Computed values

r²SCAN run on CsF6Na2Np (space group R3) finished: shortest Na–F bond length = 2.24 Å, shortest Np–F bond length = 2.31 Å, shortest Cs–F bond length = 2.93 Å
r²SCAN run on AsBaBiO5 (space group C2/m) finished: shortest As–O bond length = 1.67 Å, shortest Bi–O bond length = 2.13 Å, shortest Ba–O bond length = 2.65 Å
r²SCAN run on Y3Zn2In4 (space group C2/m) finished: shortest Zn–In bond length = 2.65 Å, shortest Y–Zn bond length = 3.19 Å, shortest Y–In bond length = 3.22 Å
r²SCAN run on Al2Fe3Ni3 (space group Pmmm) finished: shortest Ni–Al bond length = 2.45 Å, shortest Fe–Fe bond length = 2.46 Å, shortest Fe–Ni bond length = 2.47 Å
r²SCAN run on sodalite-type strontium sulphoaluminate (space group I-43m) finished: shortest S–O bond length = 1.49 Å, shortest Al–O bond length = 1.74 Å, shortest Sr–O bond length = 2.47 Å
r²SCAN+U run on Ag2Ni3F8 (space group C2/m) finished: shortest Ni–F bond length = 1.98 Å, shortest Ag–F bond length = 2.35 Å
r²SCAN+rVV10 run on Cl6NpPbTl (space group P-31c) finished: shortest Np–Cl bond length = 2.75 Å, shortest Pb–Cl bond length = 2.89 Å, shortest Tl–Cl bond length = 3.17 Å
r²SCAN run on Ti2Ni2Rh2GaAl (space group P-4m2) finished: shortest Rh–Al bond length = 2.60 Å, shortest Ti–Rh bond length = 2.60 Å, shortest Ni–Ga bond length = 2.61 Å, shortest Ti–Ni bond length = 2.61 Å
r²SCAN run on Zr3Tc2Cu (space group P4/mmm) finished: shortest Zr–Tc bond length = 2.78 Å, shortest Zr–Cu bond length = 2.86 Å
r²SCAN run on As2Ga2Sc5 (space group Cmce) finished: shortest Ga–Ga bond length = 2.57 Å, shortest Sc–As bond length = 2.80 Å
r²SCAN run on kagome Fe3Sn2 finished: shortest Fe–Fe bond length = 2.55 Å, shortest Fe–Sn bond length = 2.67 Å
r²SCAN run on spinel MnS4Yb2 finished: shortest Mn–S bond length = 2.43 Å, shortest Yb–S bond length = 2.70 Å